Calculated properties

At the B3LYP level, As_Sb^{×} in Al2AsSb (space group R3m) (28-atom cell) shows a theoretical largest gap near E_F of 1.929 eV and a theoretical electronic gap between occupied and empty levels of 1.929 eV.
At the PBE0 level, V_Te^{×} (site 2 of 4) in WMo3Te8 (space group Imm2) (24-atom cell) shows a theoretical largest gap near E_F of 1.146 eV and a theoretical electronic gap between occupied and empty levels of 1.146 eV.
According to DFT-PBE, N_O (next to 2 Ga and 2 In) in InGaO3 (space group R32) (16.7% N) has a theoretical largest gap near E_F of 0.527 eV and a theoretical electronic gap between occupied and empty levels of 0.243 eV. In the lab, undoped InGaO3 (β-Ga2O3 type, C2/m) shows a band gap of 3.3 eV (approximate).
At the DFT-HSE06 level, V_Cl^{×} in K2BrCl (space group P4/mmm) (32-atom cell) shows a theoretical largest gap near E_F of 4.603 eV, a theoretical electronic gap between occupied and empty levels of 0.536 eV, a total magnetic moment per cell of 1 μ_B and a maximum spin magnetic moment on a single atom of 0.008 μ_B.
According to DFT-PBEsol, Al_Si in 3C-silicon carbide (space group F-43m) (1 in 16) has a theoretical largest gap near E_F of 1.234 eV and a theoretical electronic gap between occupied and empty levels of 0.000 eV. In experiments on undoped SiC (3C, F-43m), the band gap is 2.39 eV.
At the DFT (LDA) level, H_i^{×} in zinc-blende SiGe (space group F-43m) (32-atom cell) shows a theoretical largest gap near E_F of 0.383 eV and a theoretical electronic gap between occupied and empty levels of 0.000 eV. Experimentally, Si0.5Ge0.5 (alloy, amorphous) has an optical gap of 1.43 eV (film, hydrogenated a-Si,Ge:H, about 50 at.% Ge, magnetron sputtered, Tauc plot).
At the PW91 level, defect chalcopyrite zinc thiogallate (space group I-4) shows a theoretical largest gap near E_F of 2.398 eV and a theoretical electronic gap between occupied and empty levels of 2.398 eV.
At the DFT (LDA) level, H_i^{×} in NiPtF6 (space group R-3) (32-atom cell) shows a theoretical largest gap near E_F of 0.507 eV and a theoretical electronic gap between occupied and empty levels of 0.000 eV.
At the PBEsol+D3(BJ) level, Te_Br (5-fold site) in tetragonal CsAuBr3 perovskite (space group I4/mmm) (1 in 18) shows a theoretical largest gap near E_F of 0.750 eV and a theoretical electronic gap between occupied and empty levels of 0.000 eV. When undoped CsAuBr3 (distorted perovskite, I4/mmm) is measured, the optical gap is 1.6 eV (optical reflectivity).
At the vdW-DF-cx level, a neutral Mg vacancy (site 3 of 3) in MgPbO2 (space group P4mm) (24-atom cell) shows a theoretical largest gap near E_F of 1.268 eV and a theoretical electronic gap between occupied and empty levels of 0.000 eV.
According to r2SCAN0, V_P^{×} in SnPN3 (space group Amm2) (30-atom cell) (remark: doubtful) has a theoretical largest gap near E_F of 2.379 eV.
At the PBE+D3(BJ) level, PbSi3C4 (space group Pmm2) shows a theoretical largest gap near E_F of 0.777 eV and a theoretical electronic gap between occupied and empty levels of 0.777 eV.
According to DFT-PBE, V_O^{×} (site 3 of 4) in Sn2GeSiO8 (space group Cmm2) (24-atom cell) has a theoretical largest gap near E_F of 1.260 eV and a theoretical electronic gap between occupied and empty levels of 1.260 eV.
According to DFT-HSE06, In4AsP3 (space group P-43m) has a theoretical largest gap near E_F of 1.110 eV and a theoretical electronic gap between occupied and empty levels of 1.110 eV.
At the PBE0@PBE level, GaAlB2N4 (space group Cm) shows a theoretical largest gap near E_F of 6.073 eV and a theoretical electronic gap between occupied and empty levels of 6.073 eV.
According to mBJ, Sn_As in InAlAsP (space group P3m1) (1 in 9) has a theoretical largest gap near E_F of 1.420 eV and a theoretical electronic gap between occupied and empty levels of 0.000 eV.